Q: What does HISS give for interstitial O near the interface of amorphous HfO2 on amorphous InGaZn4O7 (4.0 Å into the amorphous InGaZn4O7 from interface 2, bonded to 1 O at charge +2, bonded to 4 Zn at charge -2) (remark: one site in one model; not converged with the cell's size; the same calculation in HSE06 missed its lab check)?
A: The transition level above valence band of amorphous InGaZn4O7 (+2/+1) is 1.45 eV and the transition level above valence band of amorphous InGaZn4O7 (+1/0) is 1.59 eV.